Crystal  Symmetry  Theory  Result
Y8NiAg2  Cm  DFT (r2SCAN)  plasma energy 1.74 eV; root mean square (RMS) electron velocity on the Fermi surface 1.93 ×10⁵ m/s; ρλ 34.2 ×10⁻¹⁶ Ω m²; minimum plasma energy ħω_p 1.38 eV; maximum plasma energy ħω_p 2.14 eV; ρλ along the most favorable axis 24.7 ×10⁻¹⁶ Ω m²
V5Mo  Cmmm  DFT (r2SCAN)  plasma energy 5.41 eV; root mean square (RMS) electron velocity on the Fermi surface 3.42 ×10⁵ m/s; ρλ 6.25 ×10⁻¹⁶ Ω m²; minimum plasma energy ħω_p 4.44 eV; maximum plasma energy ħω_p 6.36 eV; ρλ along the most favorable axis 4.56 ×10⁻¹⁶ Ω m²
Ba2Pd6AuP  C2/m  DFT (r2SCAN)  plasma energy 2.27 eV; root mean square (RMS) electron velocity on the Fermi surface 3.89 ×10⁵ m/s; ρλ 40.2 ×10⁻¹⁶ Ω m²; minimum plasma energy ħω_p 1.57 eV; maximum plasma energy ħω_p 2.58 eV; ρλ along the most favorable axis 31.3 ×10⁻¹⁶ Ω m²
PbTe3  Im-3m  r2SCAN+rVV10  plasma energy 7.31 eV; root mean square (RMS) electron velocity on the Fermi surface 14.9 ×10⁵ m/s; ρλ 13.9 ×10⁻¹⁶ Ω m²
Mn2NiAl  I-4m2  DFT (r2SCAN)  plasma energy 2.45 eV; root mean square (RMS) electron velocity on the Fermi surface 2.93 ×10⁵ m/s; ρλ 26.5 ×10⁻¹⁶ Ω m²; minimum plasma energy ħω_p 2.44 eV; maximum plasma energy ħω_p 2.46 eV; ρλ along the most favorable axis 26.2 ×10⁻¹⁶ Ω m²
Hf2TiIn  P4/mmm  DFT (r2SCAN)  plasma energy 2.57 eV; root mean square (RMS) electron velocity on the Fermi surface 2.68 ×10⁵ m/s; ρλ 22.2 ×10⁻¹⁶ Ω m²; minimum plasma energy ħω_p 2.26 eV; maximum plasma energy ħω_p 2.71 eV; ρλ along the most favorable axis 20.1 ×10⁻¹⁶ Ω m²
CrNi2  Cmcm  DFT (r2SCAN)  plasma energy 3.05 eV; root mean square (RMS) electron velocity on the Fermi surface 1.83 ×10⁵ m/s; ρλ 10.8 ×10⁻¹⁶ Ω m²; minimum plasma energy ħω_p 2.85 eV; maximum plasma energy ħω_p 3.35 eV; ρλ along the most favorable axis 8.58 ×10⁻¹⁶ Ω m²
Sc8CSe4S3  R-3m  DFT (r2SCAN)  plasma energy 2.76 eV; root mean square (RMS) electron velocity on the Fermi surface 3.90 ×10⁵ m/s; ρλ 27.3 ×10⁻¹⁶ Ω m²; minimum plasma energy ħω_p 2.26 eV; maximum plasma energy ħω_p 2.98 eV; ρλ along the most favorable axis 23.8 ×10⁻¹⁶ Ω m²
orthorhombic Y5In  Cmmm, #65  DFT (r2SCAN)  plasma energy 1.87 eV; root mean square (RMS) electron velocity on the Fermi surface 1.98 ×10⁵ m/s; ρλ 30.2 ×10⁻¹⁶ Ω m²; minimum plasma energy ħω_p 1.65 eV; maximum plasma energy ħω_p 2.08 eV; ρλ along the most favorable axis 24.9 ×10⁻¹⁶ Ω m²
Ag12GaAl6  R-3  DFT (r2SCAN)  plasma energy 5.83 eV; root mean square (RMS) electron velocity on the Fermi surface 9.21 ×10⁵ m/s; ρλ 14.2 ×10⁻¹⁶ Ω m²; minimum plasma energy ħω_p 5.55 eV; maximum plasma energy ħω_p 6.36 eV; ρλ along the most favorable axis 11.7 ×10⁻¹⁶ Ω m²
hexagonal BaGaSn  P63/mmc, #194  DFT (r2SCAN)  plasma energy 2.52 eV; root mean square (RMS) electron velocity on the Fermi surface 4.08 ×10⁵ m/s; ρλ 33.1 ×10⁻¹⁶ Ω m²; minimum plasma energy ħω_p 2.44 eV; maximum plasma energy ħω_p 2.68 eV; ρλ along the most favorable axis 32.0 ×10⁻¹⁶ Ω m²
monoclinic Ca2Ni2Ga  C2/c, #15  DFT (r2SCAN)  plasma energy 2.48 eV; root mean square (RMS) electron velocity on the Fermi surface 3.30 ×10⁵ m/s; ρλ 31.5 ×10⁻¹⁶ Ω m²; minimum plasma energy ħω_p 1.76 eV; maximum plasma energy ħω_p 3.34 eV; ρλ along the most favorable axis 19.8 ×10⁻¹⁶ Ω m²
orthorhombic Cs6AuH4  Cmcm, #63  r2SCAN+rVV10  plasma energy 1.57 eV; root mean square (RMS) electron velocity on the Fermi surface 2.92 ×10⁵ m/s; ρλ 60.4 ×10⁻¹⁶ Ω m²; minimum plasma energy ħω_p 0.96 eV; maximum plasma energy ħω_p 2.28 eV; ρλ along the most favorable axis 29.8 ×10⁻¹⁶ Ω m²
cubic ZrPdCuAl  F-43m, #216  DFT (r2SCAN)  plasma energy 3.85 eV; root mean square (RMS) electron velocity on the Fermi surface 4.94 ×10⁵ m/s; ρλ 17.1 ×10⁻¹⁶ Ω m²
tetragonal La2RhPt3Al4  P-4m2, #115  DFT (r2SCAN)  plasma energy 3.76 eV; root mean square (RMS) electron velocity on the Fermi surface 4.12 ×10⁵ m/s; ρλ 15.5 ×10⁻¹⁶ Ω m²; minimum plasma energy ħω_p 2.72 eV; maximum plasma energy ħω_p 4.19 eV; ρλ along the most favorable axis 12.5 ×10⁻¹⁶ Ω m²
tetragonal Ti2Pt9Sb  P4/mmm, #123  DFT (r2SCAN)  plasma energy 2.26 eV; root mean square (RMS) electron velocity on the Fermi surface 2.28 ×10⁵ m/s; ρλ 24.0 ×10⁻¹⁶ Ω m²; minimum plasma energy ħω_p 1.70 eV; maximum plasma energy ħω_p 2.50 eV; ρλ along the most favorable axis 19.6 ×10⁻¹⁶ Ω m²